Simulation summary

r2SCAN with half a core hole run on low-density amorphous structure of InGaZnO₄ at 5.24 grams per cubic centimetre, O atom (neighbours Ga at 1.87 Å (which has 4 O), Ga at 1.91 Å (5 O), In at 2.14 Å (4 O); 3.65 Å from the defect) at an O vacancy (charge 0; the missing O was bonded to 2 In and 2 Zn; nearest metals In at 2.1 Å, In at 2.1 Å, Zn at 2.5 Å, Zn at 2.6 Å and Ga at 3.7 Å), broadened by 1 eV, energy scale aligned to the experimental peak of ZnO (remark: such values missed their lab check; a learned potential made the glass; includes a lasting rearrangement of the glass) finished: O K-edge absorption onset at a cross section of 0.25 Mb = 531.95 eV, centre of gravity of the oxygen K-edge X-ray absorption spectrum over 528–548 eV = 539.15 eV, location of the 1st of 2 maxima in the O K-edge absorption cross-section = 537.3 eV, position of the 2nd of 2 oxygen K-edge absorption peaks = 539.4 eV
r2SCAN with a full core hole run on non-crystalline In–Ga–Zn oxide with [In]:[Ga]:[Zn] = 4:2:3, O atom (neighbours In at 2.08 Å (which has 4 O), In at 2.09 Å (5 O), In at 2.21 Å (6 O); 2.28 Å from the defect) at an O vacancy (charge +2; the missing O was bonded to 4 In; nearest metals In at 2.3 Å, In at 2.3 Å, In at 2.6 Å, In at 2.6 Å and In at 3.3 Å), broadened by 1 eV, energy scale aligned to the experimental peak of ZnO (remark: such values missed their lab check; a learned potential made the glass) finished: O K-edge absorption onset at a cross section of 0.25 Mb = 531.17 eV, centre of gravity of the oxygen K-edge X-ray absorption spectrum over 528–548 eV = 538.19 eV, location of the 1st of 4 maxima in the O K-edge absorption cross-section = 532.5 eV, position of the 2nd of 4 oxygen K-edge absorption peaks = 536.7 eV, E_peak (O K-edge absorption, peak 3 of 4) = 539.0 eV, energy position of peak 4 of 4 in the O K-edge X-ray absorption near-edge structure = 541.0 eV